amorphous Ga-Zn-O with Ga:Zn = 1:2, O atom (neighbours Ga at 1.82 Å (which has 4 O), Zn at 1.92 Å (4 O), Zn at 1.93 Å (4 O); 2.99 Å from the defect) at an O vacancy (charge 0; the missing O was bonded to 4 Zn; nearest metals Zn at 1.5 Å, Zn at 1.5 Å, Zn at 1.8 Å, Ga at 2.9 Å and Zn at 3.0 Å); r²SCAN with half a core hole (remark: such values missed their lab check; a learned potential made the glass); change in oxygen K-edge X-ray absorption onset energy from that of the same atom without the defect -0.47 eV; O K-edge XAS spectral centroid relative to that of the same atom in the absence of the defect 0.04 eV